First-principles data

crystal, space group, system, functional, remark, net spin moment [μB per atom]
KLaRu2O6, P4/mmm, -, WC, doubtful, 0.06
TiTaO4, I-4m2, under uniaxial strain of +2% in the [100] direction, PBE, -, 0.13